DFT results

crystal & symmetry & functional & remark & magnetization M [Bohr magnetons per atom] \\
\hline
Al2 Be1 Ca1 Gd2 O12 Si2 & I41/acd & HSE06 hybrid DFT & the magnetic order is undecided & 0.00 \\
As8 Sb1 Si2 Te6 Y1 & P3 & r²SCAN+rVV10 & - & 0.00 \\
N2 Ti3 Zn2 & P-3m1 & r2SCAN meta-GGA & the magnetic order is undecided & 0.00 \\
Cu3 Ga2 Pd1 & P-3m1 & r2SCAN meta-GGA & - & 0.00 \\
monoclinic GaAlO3 & C2/m & r²SCAN+rVV10 & - & 0.00 \\
Ge1 Sm1 Tc1 & P4/nmm & r2SCAN meta-GGA & 4f moments left out & 0.10 \\
Au1 Ca2 Ni1 & Amm2 & r2SCAN meta-GGA & - & 0.00 \\
Y6Zr21C26 & Fm-3m & r2SCAN meta-GGA & - & 0.02 \\
Cr31 La2 O128 Pb2 Sr29 & I-4 & DFT (PBEsol) & - & 0.00 \\
Ba1 Cu2 O5 Sc2 Se2 Sr2 & I4/mmm & r2SCAN meta-GGA & - & 0.00 \\
RbY2Ti2TaO10 & P21/c & r2SCAN meta-GGA & - & 0.00 \\
Al2 Te3 & Cmc21 & HSE06 hybrid DFT & - & 0.00 \\
Ga5O6(BO3) & Cmc21 & HSE06 hybrid DFT & - & 0.00 \\
Ag5Al & P-62m & r2SCAN meta-GGA & - & 0.00 \\
Cs7SiAs7S15 & P1 & r²SCAN+rVV10 & - & 0.00 \\
BaTh5N6 & C2/m & r2SCAN meta-GGA & - & 0.00 \\